crystal & system & method & remark & result \\
\hline
N,N'-dimethylacetamidinate adlayer on the (111) surface of rhodium & 1.01 nm² cell, Me-amd: N,N'-dimethylacetamidinate & RPBE//rev-vdW-DF2 & not checked against measurements & mean formation energy per adsorbate (1.0 per nm², against CH4(g), NH3(g) and H2(g)) 5.14 eV; mean formation energy per adsorbate (2.0 per nm², against CH4(g), NH3(g) and H2(g)) 5.27 eV; mean formation energy per adsorbate (3.0 per nm², against CH4(g), NH3(g) and H2(g)) 5.70 eV; mean formation energy per adsorbate (4.0 per nm², against CH4(g), NH3(g) and H2(g)) 6.49 eV \\
an adlayer of atomic Ti on Si-terminated C54-TiSi2(111) & 1.36 nm² cell & RPBE//rev-vdW-DF2 & not checked against measurements & mean formation energy per adsorbate (0.7 per nm², against Ti(s)) -0.28 eV; mean formation energy per adsorbate (2.9 per nm², against Ti(s)) -0.24 eV; mean formation energy per adsorbate (17.6 per nm², against Ti(s)) 0.00 eV \\
adlayer of RuCp on Ru(10-15) & 1.35 nm² cell & RPBE//rev-vdW-DF2 & not checked against measurements; at best metastable in rev-vdW-DF2 & mean formation energy per adsorbate (3.7 per nm², against Ru(s), CH4(g) and H2(g)) 6.47 eV \\
I* adlayer on a tetragonal MoSi2(110) slab (Mo/Si termination) & 1.25 nm² cell & optB88-vdW//rev-vdW-DF2 & not checked against measurements; the surface itself rearranges & mean formation energy per adsorbate (8.0 per nm², against I2(g)) -1.23 eV \\
adsorbed O atoms on the Si-terminated PtSi(011) facet (b < a < c setting) & 1.58 nm² cell & rev-vdW-DF2 & not checked against measurements & mean formation energy per adsorbate (0.6 per nm², against O2(g)) -2.68 eV \\
Ni(111) bearing an EtCp adlayer & 1.32 nm² cell & r2SCAN+rVV10//rev-vdW-DF2 & not checked against measurements; its magnetic state may differ from rev-vdW-DF2's & mean formation energy per adsorbate (1.5 per nm², against CH4(g) and H2(g)) 6.00 eV; mean formation energy per adsorbate (2.3 per nm², against CH4(g) and H2(g)) 6.06 eV; mean formation energy per adsorbate (3.0 per nm², against CH4(g) and H2(g)) 6.25 eV \\
adlayer of TaCp on Al-terminated Al3Ta(110) & 1.4 nm² cell & RPBE//rev-vdW-DF2 & not checked against measurements; lies above a mixture of thinner and denser layers in rev-vdW-DF2 & mean formation energy per adsorbate (2.2 per nm², against Ta(s), CH4(g) and H2(g)) 6.00 eV; mean formation energy per adsorbate (3.6 per nm², against Ta(s), CH4(g) and H2(g)) 6.49 eV \\
Ir(211) bearing an EtCp adlayer & 1.82 nm² cell & RPBE//rev-vdW-DF2 & not checked against measurements; a forced packing, past saturation & mean formation energy per adsorbate (3.8 per nm², against CH4(g) and H2(g)) 8.26 eV; mean formation energy per adsorbate (4.4 per nm², against CH4(g) and H2(g)) 8.63 eV \\
adlayer of MoCp on Mo(111) & 1.2 nm² cell & optB88-vdW//rev-vdW-DF2 & not checked against measurements & mean formation energy per adsorbate (0.8 per nm², against Mo(s), CH4(g) and H2(g)) 3.34 eV; mean formation energy per adsorbate (1.7 per nm², against Mo(s), CH4(g) and H2(g)) 3.41 eV; mean formation energy per adsorbate (2.5 per nm², against Mo(s), CH4(g) and H2(g)) 3.56 eV; mean formation energy per adsorbate (3.3 per nm², against Mo(s), CH4(g) and H2(g)) 3.59 eV \\
C/Ti5Si3(0001) adlayer system with atomic C on the mixed Si/Ti termination & 1.44 nm² cell & optB88-vdW//rev-vdW-DF2 & not checked against measurements; the surface itself rearranges; a forced packing, past saturation; its magnetic state may differ from rev-vdW-DF2's & mean formation energy per adsorbate (16.0 per nm², against CH4(g) and H2(g)) 1.40 eV \\
atomic Al adsorbed on Al/Sc-terminated Al3Sc(111) & 1.16 nm² cell & rev-vdW-DF2 & not checked against measurements; at best metastable in rev-vdW-DF2; lies above a mixture of thinner and denser layers in rev-vdW-DF2 & mean formation energy per adsorbate (15.5 per nm², against Al(s)) 0.00 eV \\
adlayer of N(CH3)2 on Al-terminated γ-TiAl(110) & 1.37 nm² cell & rev-vdW-DF2 & not checked against measurements; the surface itself rearranges & mean formation energy per adsorbate (6.6 per nm², against CH4(g), NH3(g) and H2(g)) 1.76 eV \\
OH-covered Si-terminated MnP-type RhSi(011) (cell setting b < a < c) & 1.58 nm² cell & RPBE//rev-vdW-DF2 & not checked against measurements; the surface itself rearranges; lies above a mixture of thinner and denser layers in rev-vdW-DF2 & mean formation energy per adsorbate (6.3 per nm², against H2O(g) and H2(g)) -0.68 eV; mean formation energy per adsorbate (7.6 per nm², against H2O(g) and H2(g)) -0.54 eV; mean formation energy per adsorbate (10.1 per nm², against H2O(g) and H2(g)) -0.31 eV; mean formation energy per adsorbate (12.6 per nm², against H2O(g) and H2(g)) -0.18 eV \\
C2H5/W(110) & 1.14 nm² cell & r2SCAN+rVV10//rev-vdW-DF2 & - & mean formation energy per adsorbate (0.9 per nm², against CH4(g) and H2(g)) 0.28 eV; mean formation energy per adsorbate (2.6 per nm², against CH4(g) and H2(g)) 0.37 eV; mean formation energy per adsorbate (3.5 per nm², against CH4(g) and H2(g)) 0.42 eV; mean formation energy per adsorbate (5.3 per nm², against CH4(g) and H2(g)) 0.55 eV; mean formation energy per adsorbate (6.1 per nm², against CH4(g) and H2(g)) 0.75 eV; mean formation energy per adsorbate (7.9 per nm², against CH4(g) and H2(g)) 1.08 eV \\
homoepitaxial Co adatom layer on Co(0001) & 0.85 nm² cell & optB88-vdW//rev-vdW-DF2 & not checked against measurements; lies above a mixture of thinner and denser layers in rev-vdW-DF2 & mean formation energy per adsorbate (4.7 per nm², against Co(s)) 0.70 eV; mean formation energy per adsorbate (7.1 per nm², against Co(s)) 0.57 eV; mean formation energy per adsorbate (9.4 per nm², against Co(s)) 0.44 eV; mean formation energy per adsorbate (11.8 per nm², against Co(s)) 0.38 eV; mean formation energy per adsorbate (14.1 per nm², against Co(s)) 0.26 eV; mean formation energy per adsorbate (16.5 per nm², against Co(s)) 0.16 eV \\
layer of adsorbed OH on N-terminated ε-TaN(10-11) & 1.12 nm² cell & optB88-vdW//rev-vdW-DF2 & not checked against measurements & mean formation energy per adsorbate (0.9 per nm², against H2O(g) and H2(g)) -2.21 eV; mean formation energy per adsorbate (3.6 per nm², against H2O(g) and H2(g)) -2.22 eV; mean formation energy per adsorbate (5.4 per nm², against H2O(g) and H2(g)) -2.00 eV; mean formation energy per adsorbate (7.1 per nm², against H2O(g) and H2(g)) -1.91 eV; mean formation energy per adsorbate (8.9 per nm², against H2O(g) and H2(g)) -1.81 eV; mean formation energy per adsorbate (10.7 per nm², against H2O(g) and H2(g)) -1.65 eV \\
adsorbed layer of I atoms on Si-terminated NbSi2(10-12) & 1.53 nm² cell & r2SCAN+rVV10//rev-vdW-DF2 & not checked against measurements & mean formation energy per adsorbate (0.7 per nm², against I2(g)) -1.84 eV; mean formation energy per adsorbate (2.6 per nm², against I2(g)) -1.87 eV; mean formation energy per adsorbate (3.9 per nm², against I2(g)) -1.79 eV; mean formation energy per adsorbate (5.2 per nm², against I2(g)) -1.76 eV \\
an adlayer of atomic Si on Ni/Si-terminated NiSi(111) & 1.16 nm² cell & RPBE//rev-vdW-DF2 & not checked against measurements; lies above a mixture of thinner and denser layers in rev-vdW-DF2 & mean formation energy per adsorbate (3.5 per nm², against SiH4(g) and H2(g)) -0.26 eV; mean formation energy per adsorbate (5.2 per nm², against SiH4(g) and H2(g)) -0.03 eV; mean formation energy per adsorbate (7.8 per nm², against SiH4(g) and H2(g)) 0.05 eV; mean formation energy per adsorbate (10.4 per nm², against SiH4(g) and H2(g)) 0.09 eV \\
an adlayer of CH on Si-terminated NiSi2(111) & 1.15 nm² cell & RPBE//rev-vdW-DF2 & not checked against measurements; the surface itself rearranges; may be far too high, as forms that rebuild the surface were set aside & mean formation energy per adsorbate (7.8 per nm², against CH4(g) and H2(g)) 2.00 eV \\
O/CoSi2(110) adlayer system with atomic O on the mixed Co/Si termination & 1.21 nm² cell & rev-vdW-DF2 & not checked against measurements; the surface itself rearranges; lies above a mixture of thinner and denser layers in rev-vdW-DF2; may be far too high, as forms that rebuild the surface were set aside & mean formation energy per adsorbate (14.8 per nm², against O2(g)) -3.42 eV \\
SiCl* on Ni-terminated δ-Ni2Si(100) (b < a < c) & 1.05 nm² cell & r2SCAN+rVV10//rev-vdW-DF2 & not checked against measurements; lies above a mixture of thinner and denser layers in rev-vdW-DF2 & mean formation energy per adsorbate (2.9 per nm², against SiH4(g), HCl(g) and H2(g)) -1.98 eV; mean formation energy per adsorbate (3.8 per nm², against SiH4(g), HCl(g) and H2(g)) -2.00 eV \\
an adlayer of atomic Ni on Al/Ni-terminated NiAl(110) & 0.94 nm² cell & rev-vdW-DF2 & not checked against measurements; the program warned about an electronic state & mean formation energy per adsorbate (22.4 per nm², against Ni(s)) 0.28 eV \\
SiH3/Pt(111) & 1.29 nm² cell & r2SCAN+rVV10//rev-vdW-DF2 & - & mean formation energy per adsorbate (0.8 per nm², against SiH4(g) and H2(g)) -1.43 eV; mean formation energy per adsorbate (1.6 per nm², against SiH4(g) and H2(g)) -1.44 eV; mean formation energy per adsorbate (2.3 per nm², against SiH4(g) and H2(g)) -1.44 eV; mean formation energy per adsorbate (3.1 per nm², against SiH4(g) and H2(g)) -1.44 eV \\
layer of H atoms adsorbed on Sc/Si-terminated ScSi(010) (lattice constants c < a < b) & 1.16 nm² cell & rev-vdW-DF2 & not checked against measurements & mean formation energy per adsorbate (13.8 per nm², against H2(g)) -0.11 eV; mean formation energy per adsorbate (16.3 per nm², against H2(g)) -0.03 eV; mean formation energy per adsorbate (20.6 per nm², against H2(g)) 0.07 eV \\